1. Si(100)-(2×1), with one H on each dimer atom, (1-ethyl-1,4-cyclohexadiene)(ethylbenzene)ruthenium adsorbed, 1.18 nm² cell: r2SCAN+rVV10 shortest distance from the molecule's H to the surface's Si 3.03 angstrom
2. amorphous Si₃N₄ with 4.3 NH₂ and 4.3 NH per 100 Å² of surface, H2 adsorbed on a full inhibitor layer of HCOOH (bound by HCOOH + NH2* → CHO2* + NH3; 4.3 per nm²), 1.16 nm² cell: r2SCAN+rVV10 (remark: one patch of a glass that a learned potential made; the slab has a lower form) shortest distance from the molecule's H to the surface's Si 3.33 angstrom, net QTAIM (Bader) charge of the adsorbed species 0.00 e
3. non-crystalline SiO₂ with 4.1 OH groups per square nanometre and Mo(=NtBu)2(NMe2) grafted onto O by dimethylamine elimination between Mo(=NtBu)2(NMe2)2 and a surface O-H group, H2 adsorbed, 1.45 nm² cell: r2SCAN+rVV10 (remark: one patch of a glass that a learned potential made; the slab has a lower form) shortest distance from the molecule's H to the surface's Si 3.31 angstrom, net QTAIM (Bader) charge of the adsorbed species 0.00 e
4. bare Si0.5Ge0.5(100), with buckled dimers (p(2×2)), Si2H6 adsorbed, 1.22 nm² cell: r2SCAN+rVV10 (remark: one random arrangement of the alloy) shortest distance from the molecule's H to the surface's Si 1.78 angstrom, maximum fractional increase in the molecule's Si-H bond length upon adsorption 5 %